Calculated properties

PBEsol on HSE06 geometries run on monoclinic gallium(III) oxide, K atom occupying a Ga lattice site, charge +2, spin 2, on the Ga site with 4 O at a mean 1.84 Å, about C1 symmetry, nucleus: Ga with 6 O at 1.87 to 2.10 Å, 5.03 Å from the atom with the most spin (remark: a lower, rearranged state exists; the ground state is unsure) finished: quadrupole coupling eQVzz/h of ⁶⁹Ga = -24.8 MHz, net spin on the atom (in its Voronoi cell) = -0.007 electrons
PBEsol on r²SCAN+rVV10 geometries run on a free-standing (0001) film of 6 cation layers cut from wurtzite (P63mc) ZnO, 2×2 cell, with 1 × (F⁻ added on the positive face and H⁺ added on the negative face) per 36 Å² cell (remark: not checked against measurements; unsure, as the film's gap is nearly or fully closed in r2SCAN+rVV10; includes the effect of the field from its faces' net charge; the bare film is only metastable) finished: energy change from the bare film (per pair of charges put on the faces, taking up HF, negative if favorable) = -3.565 eV
r²SCAN on HSE06 geometries run on cubic yttria, Bi atom occupying an Y lattice site, charge -1, spin 1/2, on the Y site with 6 O at a mean 2.28 Å, about C3 symmetry, nucleus: Y with 6 O at 2.19 to 2.38 Å, 3.56 Å from the atom with the most spin, mean of 3 alike (remark: this charge is never the stable one; the isotropic part lacks core polarization) finished: isotropic ⁸⁹Y hyperfine coupling a = 0.51 MHz, axial ⁸⁹Y hyperfine coupling b (A∥ = a + 2b) = -0.34 MHz
PBEsol ΔSCF on r²SCAN+rVV10 geometries run on bare InP(110), surface P atom (bonded to 3 In, and to O of the adsorbate; 0.1 Å below the adsorbate-free surface's top heavy atom) beside reacted N2O (split into N2 (with no bond to the surface) and O (on P)), coverage 0.68 per nm² (remark: its lab check passed, but had no case like this; other products may be lower) finished: core-level P 2p3/2 binding energy (from the vacuum level of the adsorbate-free surface, calibrated to one measured line) = 134.71 eV, core-level P 2p3/2 binding-energy shift (relative to the substrate's own line) = 1.21 eV
r²SCAN ΔSCF on r²SCAN+rVV10 geometries run on amorphous HfO2 surface at a coverage of 6.7 F atoms per nm², C atom (bonded to 3 C and Ru; one of 2 alike) of intact adsorbed Ru(EtCp)2, adsorbed at an areal density of 0.84/nm² (remark: not checked against measurements; one small patch, and a learned potential made the glass; the surface is metastable, as it has a lower form) finished: core-level C 1s binding-energy shift (relative to C bonded to 3 C and Ru in gaseous Ru(EtCp)2) = 0.27 eV, initial-state part of the C 1s shift (relative to C bonded to 3 C and Ru in gaseous Ru(EtCp)2) = 1.10 eV, final-state (screening) part of the C 1s shift (relative to C bonded to 3 C and Ru in gaseous Ru(EtCp)2) = -0.83 eV
PBEsol run on otherwise Cl-terminated Ge(001)-2×1, band of the antisymmetric Si-H stretch of SiH3 bonded to Ge (2 modes per cell) at the reacting site after the step SiH4(g) → SiH3* + H* (at the two atoms of one dimer (bare Ge and bare Ge)), cell area 2.6 nm² (remark: the product may have lower forms) finished: mean length of the stretching bonds = 1.493 Å
HSE06 on r²SCAN geometries run on amorphous oxide of In and Ga in the atomic ratio 1:2, Ga atom (bonded to 4 O; 2.57 Å from the defect) at an O vacancy holding two H (charge 0; as two H on metals; the missing O was bonded to 3 Ga; nearest metals Ga at 1.9 Å, Ga at 2.3 Å, Ga at 2.4 Å, Ga at 2.9 Å and Ga at 3.0 Å) (remark: such values missed their lab check; a learned potential made the glass) finished: quadrupole coupling C_Q of ⁷¹Ga = -18.2 MHz
r²SCAN+rVV10 run on SiO2(101) surface (α-cristobalite) bearing 4.9 OH/nm² as single silanols, reaction O-Cu(dmap)* + HCOOH → O-Cu(O2CH)* + Hdmap (co-reactant's ligand exchange; following O-H* + Cu(dmap)2 → O-Cu(dmap)* + Hdmap; the grafted Cu is bonded to one O and one OH of the surface; dmap = 1-dimethylamino-2-propoxo), 1.63 nm² surface cell (remark: this method missed its lab check on barriers; a barrierless path may exist; the reference surface relaxed to a lower form) finished: activation barrier (from the adsorbed state) = 0.13 eV, transition-state energy (relative to the separated reactants) = -0.78 eV
r²SCAN on HSE06 geometries run on diamond (carbon), substitutional Li impurity, charge -1, spin 1, about Cs symmetry, nucleus: C with 4 C at 1.49 to 1.55 Å, 1.49 Å from the atom with the most spin, mean of 2 alike (remark: in a test radical the isotropic part was over 25% off the all-electron value) finished: isotropic ¹³C hyperfine coupling a = -7.05 MHz, axial ¹³C hyperfine coupling b (A∥ = a + 2b) = 1.01 MHz
r²SCAN+rVV10 run on α-AlF3(11-20), reaction Al* + 3 F* + C2H6(g) → Al vacancy + AlF2(C2H5)(g) + HF(g) at a top Al atom (originally bonded to 5 F), 1.39 nm² cell (remark: this method missed its lab check on which materials etch) finished: overall reaction energy per atom removed = 6.15 eV
RPBE on rescaled rev-vdW-DF2 geometries run on Rh(211) (stepped surface) with H on one top-plane Rh site, H against the vacancy wall, formation of the vacancy counted (remark: the same calculation in rev-vdW-DF2 missed its lab check on pure metals) finished: substitution energy (H taken from gaseous ½ H2, Rh returned to solid Rh) = -0.11 eV, segregation energy (from the like site 4.5 Å deep, negative if this site is favored) = -1.85 eV
r²SCAN+rVV10 run on individual Zr atom on the (100) surface of Ta (remark: this method missed its lab check on barriers; functionals disagree on its spin) finished: hopping diffusion barrier in the easiest direction = 0.532 eV
r²SCAN+rVV10//rev-vdW-DF2 run on reaction Ni(CH3N(CH3)CH2C(CH3)O)(dmap)* → Ni(dmap)* + CH3N(CH3)CH2C(CH3)O* on Al-terminated Ni2Al3(10-11), dmap: 1-dimethylamino-2-propoxide (remark: this method puts whole depositions too far uphill; a bond is so stretched that an adsorbate may be little more than its pieces) finished: reaction energy (each species adsorbed separately) = -1.12 eV
HSE06 on r²SCAN geometries run on amorphous multicomponent oxide with In, Ga and Zn cations in a mole ratio of 1:4:1, O atom (neighbours Ga at 1.78 Å (which has 3 O), Ga at 1.85 Å (4 O); H at 2.20 Å; 2.04 Å from the defect) at an O vacancy with one H 3.7 Å away (charge 0; as H on metal; the missing O was bonded to 3 Ga; the metals nearest to the vacant site are Ga at 1.5 Å, Zn at 2.1 Å, Ga at 2.6 Å, Ga at 3.1 Å and In at 4.0 Å) (remark: not checked against measurements; a learned potential made the glass; this form is never the stable one in HSE06) finished: isotropic ¹⁷O hyperfine coupling = -22.0 MHz, principal ¹⁷O hyperfine value (smallest in size) = -4.7 MHz, principal ¹⁷O hyperfine value (middle in size) = -5.5 MHz, principal ¹⁷O hyperfine value (largest in size) = -55.8 MHz
binary-encounter-Bethe (BEB) theory on G0W0 levels//ωB97X-D3(BJ) run on gaseous ZnCl(OiPr), name: chloro(isopropoxo)zinc (remark: not checked against measurements) finished: total electron-impact ionization cross section at 100 eV = 16.0 Å², total electron-impact ionization cross section at 200 eV = 13.3 Å², total electron-impact ionization cross section at 500 eV = 8.25 Å², total electron-impact ionization cross section at 1000 eV = 5.16 Å²
DD-RSH-CAM run on tetragonal MgZnSe2 in P-4m2, No. 115, As interstitial, ordered phase of the alloy (remark: a lower state may be missing; the guest may have taken a host atom's site; a charge may not be stable; this method missed its lab check) finished: transition level above valence band (+3/+2) = 0.90 eV, transition level below conduction band (+3/+2) = 2.85 eV, transition level above valence band (+2/+1) = 1.02 eV, transition level below conduction band (+2/+1) = 2.74 eV
r²SCAN+rVV10 run on polar o-HfO2 co-doped on the cation sublattice with Y (6.25%) and Ta (6.25%), (001) thin film under +2% biaxial strain, one quasirandom Hf28Y2Ta2O64 supercell finished: mean bond length of Hf = 2.142 Å, mean bond length of Ta = 2.045 Å
r²SCAN+rVV10 run on platinum cluster (n = 5) on a bare NiAl(110) substrate, lowest-energy flat-lying configuration finished: shortest Pt-Pt distance within the cluster = 2.68 Å, shortest distance to a surface Al atom = 2.40 Å, net Bader charge on the cluster = -5.08 e, net Hirshfeld spin moment on the cluster = 0.0 μB, adhesion energy against the free cluster frozen in this shape (positive if bound) = 17.12 eV
ωB97M-V//ωB97X-D3(BJ) run on gas-phase reaction MoBr4 + CH3OH → Mo(CH3O)Br3 + HBr (remark: this method missed its lab check on transition metals' reaction enthalpies) finished: reaction enthalpy at 298 K = 13.3 kJ/mol, Gibbs energy of reaction at 100 °C and 1 bar = 9.1 kJ/mol, Gibbs energy of reaction at 200 °C and 1 bar = 8.1 kJ/mol, Gibbs energy of reaction at 300 °C and 1 bar = 7.0 kJ/mol, Gibbs energy of reaction at 400 °C and 1 bar = 5.9 kJ/mol
transition-state theory on r²SCAN+rVV10 run on amorphous phase of Na2Si2O5, one N2 molecule, at one cell's bottleneck, in a ring of 3 Na, 3 Si and 6 O atoms, centred 1.04 Å from the nearest atom of the undisturbed glass, closest contact N to Na 2.43 Å (remark: not checked against measurements; a learned potential made the glass; bonds of the glass change; a lower path may be missing; uncertain by an order of magnitude or more; a real film may be far more permeable) finished: log10 of the permeability in mol/(m s Pa) (that cell's, dilute gas, 25 °C) = -39.8, log10 of the permeability in mol/(m s Pa) (that cell's, dilute gas, 200 °C) = -30.8, log10 of the permeability in mol/(m s Pa) (that cell's, dilute gas, 400 °C) = -26.1
PBEsol run on monolayer PbGeS2 in the SnS structure, Ge and S on top, Pb and S at the bottom, without the polar distortion, at its own equilibrium lattice (remark: not checked against measurements) finished: energy relative to the polar form = 87.82 meV per 4-atom cell
binary-encounter-Bethe (BEB) theory on G0W0 levels//ωB97X-D3(BJ) run on gaseous InMe2F, name: fluorodimethylindium (remark: this method missed its lab check) finished: peak total electron-impact ionization cross section = 11.8 Å²
r2SCAN run on amorphous multicomponent oxide with In, Ga and Zn cations in a mole ratio of 10:1:1, In atom (bonded to 5 O; to 6 O without the defect; 2.90 Å from the defect) at an O vacancy holding one H (charge +1; as H on metal; the missing O was bonded to 4 In; nearest metals In at 2.1 Å, In at 2.1 Å, In at 2.5 Å, In at 2.9 Å and Zn at 3.7 Å) (remark: such values missed their lab check, which had only other elements; a learned potential made the glass; the sign means little, as η is near 1) finished: quadrupole coupling C_Q of ¹¹⁵In = 149 MHz, field-gradient asymmetry η = 0.99
DD-RSH-CAM run on rhombohedral BTO, W atom occupying a Ba lattice site (remark: this charge state isn't settled) finished: distance from the W atom to its nearest neighbour, O (charge +4) = 1.67 Å, displacement of the W atom from the lattice site (charge +4) = 1.10 Å, distance from the W atom to its nearest neighbour, O (charge +3) = 1.68 Å, displacement of the W atom from the lattice site (charge +3) = 1.01 Å, distance from the W atom to its nearest neighbour, O (charge +2) = 1.88 Å, displacement of the W atom from the lattice site (charge +2) = 1.35 Å